PaRu3C [Pm-3m, #221] was studied in r2SCAN+rVV10, where its rigidity modulus equals 85 GPa and its Young's modulus (Y) equals 231 GPa.

A (110)-oriented surface of Ba2Sr2AsPH2 [P21, #4] was studied in r2SCAN+rVV10, where its surface energy per unit area equals 0.66 J/m^2.

A (130)-oriented surface of Ca3La2C10 [Immm, #71] was studied in r2SCAN, where its surface energy per unit area equals 0.70 J/m^2.

Within r2SCAN, Os3Al2Ge3 [P-4n2] is found to have an incompressibility of 205 GPa.